Computed values

r2SCAN on r2SCAN+rVV10 geometries gives an O atom (in CO; bonded to C) of reacted CO (inserted into a surface Si-O bond) on dehydrated amorphous SiO₂ with strained, exposed Si sites and 1.4 free OH/nm² (at a coverage of 0.69/nm²) (remark: one small patch, and a learned potential made the glass; the surface is metastable, as it has a lower form; other products may be lower) a Bader charge of O (ground state) of -1.15 e, a Bader charge of O (with the core hole, counting its charge) of -0.65 e and an adsorbate's gain of Bader electrons with the core hole (which overstates the charge transfer) of 0.40.